formula & symmetry & system & method & remark & result \\
\hline
zinc-blende Ge$_{0.5}$Si$_{0.5}$ & F$\bar{4}$3m, #216 & Hf$_{Si}$ defect, ordered host, defect in charge state 0 & PBEsol (partly with r2SCAN force constants) + T-matrix & not checked against measurements; from a small supercell, whose images affect the defect strongly; the real, disordered material conducts heat much less well & first (lowest) phonon-scattering resonance frequency, from phase shifts, whether sharp or broad 1.4 THz \\
cyclo[C(CH$_{3}$)(NCH$_{3}$)N(CH$_{3}$)SiH$_{2}$]* → cyclo[C(CH$_{3}$)(NCH$_{3}$)N(CH$_{3}$)SiH]* + H* on the Ni/Si-terminated NiSi(010) surface (axes b < a < c) & - & - & harmonic transition-state theory on RPBE//rev-vdW-DF2 & a bond is so stretched that an adsorbate may be little more than its pieces; no saddle, as the path falls straight to the products & log10 k$_{fwd}$ (s⁻¹) at 200 °C 13.0; log10 k$_{fwd}$ (s⁻¹) at 300 °C 13.1; log10 k$_{fwd}$ (s⁻¹) at 400 °C 13.1 \\